1. WMoB4 (P-3m1), -1.2% biaxial strain in the (0001) plane: MACE-MPA-0 (machine-learned potential) volume 9 Å³ per atom
2. Sn5STe4 (I4/mmm): vdW-DF-C09 formation energy -0.4 eV per atom
3. SnHfSiO6 (P2), on the lattice of SnGeSiO6: DFT (LDA) (remark: doubtful) calculated band gap 3.2 eV
4. ZnTe (F-43m), +1.6% uniaxial strain along [001], other dimensions held: PBE0 calculated smallest direct gap 2.390 eV; vs lab value: unstrained ZnTe (zincblende, F-43m): band gap = 2.3 eV